Simulation summary

1. K2PdC2 [P-3m1, no. 164]: DFT (PBE) (remark: doubtful) harmonic mean of the directional hole effective masses 0.719 mₑ
2. c-BAs: GFN1-xTB (tight binding) harmonic mean of the directional hole effective masses 0.200 mₑ